* Sn6P2TeSe3 (#12): HSE06 hybrid DFT calculated band gap with SOC 0.00 eV
* SrTiPt2Al (I-4m2): r2SCAN meta-GGA calculated band gap with SOC 0.00 eV